Calculations on hcp Al with DFT-LDA yield a DOS within ~0.4 eV of EF of 0.416 states/eV per atom.